Calculated properties

crystal  method  Hirshfeld (stockholder) charge of tungsten in the product [e]
gas-phase CH$_{3}$OH addition to W((CH$_{3}$)$_{3}$CN)2(N(CH$_{3}$)$_{2}$)2 forming W((CH$_{3}$)$_{3}$CNH)((CH$_{3}$)$_{3}$CN)(N(CH$_{3}$)$_{2}$)2(CH$_{3}$O)  ωB97X-D3(BJ)  0.69